According to ωB97M-V//PBE0-D3(BJ), the gas-phase reaction CI → C + I has a bond strength as the dissociation enthalpy at T = 298 K of 251.7 kJ mol⁻¹, a Gibbs energy change on reaction at 298 K and 1 bar of 222 kJ mol⁻¹, a Gibbs energy change on reaction at 500 K and 1 bar of 201 kJ mol⁻¹ and a Gibbs energy change on reaction at 700 K and 1 bar of 181 kJ mol⁻¹.

At the HSE06 (relaxed in HSE06) + transition-state theory with r2SCAN prefactors level, an O vacancy in amorphous In-Ga-Zn oxide (In:Ga:Zn = 1:4:1) (174-atom sample no. 3) (remark: a learned potential made the glass; not checked against measurements) shows a log10 of the effective defect diffusivity in cm²/s at 100 °C, Fermi level at the conduction band minimum, including trapping at charge 0 of -25.8, a log10 of the effective defect diffusivity in cm²/s at 200 °C, Fermi level at the conduction band minimum, including trapping at charge 0 of -20.4, a log10 of the effective defect diffusivity in cm²/s at 300 °C, Fermi level at the conduction band minimum, including trapping at charge 0 of -16.8 and a log10 of the effective defect diffusivity in cm²/s at 400 °C, Fermi level at the conduction band minimum, including trapping at charge 0 of -14.3.

At the HSE06 on r2SCAN+rVV10 geometries level, the polar Pca2₁ phase of Hf0.5Zr0.5O2 with 12.5 cat.% Gd and 12.5 cat.% Nb (fully relaxed, one Hf12Zr12Gd4Nb4O64 SQS, uniform shift-across (SA) switching path through Pbcm, O passing through the cation planes) (remark: not checked against measurements) shows a ferroelectric switching barrier of 147.3 meV per formula unit.

According to r2SCAN, interstitial Na in amorphous W2N (atom relaxed after insertion at the largest voids, unweighted mean over sites) (remark: this method missed its lab check; a learned potential made the glass; other atoms move most in some hops; single hops understate the barrier to diffusion) has a min Em (single hop) of 1.74 eV and a solution energy at the saddle point of the lowest-barrier hop, relative to bulk Na of 2.44 eV.